Within rev-vdW-DF2, cyclododecasulfur (S) (+3% (001) biaxial strain, out-of-plane dimension fixed) (remark: doubtful) is found to have a hole effective mass m_h* harmonically averaged over directions of 2.004 m_e.

C4H12Br4FeAs [#216] (+3% [001]/[110] shear strain) was studied in HSE06+D3 (remark: doubtful), where its hole effective mass m_h* harmonically averaged over directions equals 1.564 m_e.

Within DFT (PBEsol), Ba4Cu2S5O [#12] (remark: doubtful) is found to have a hole effective mass m_h* harmonically averaged over directions of 0.227 m_e.

Cd2SnO4 [#12] was studied in DFT (r2SCAN), where its hole effective mass m_h* harmonically averaged over directions equals 1.604 m_e.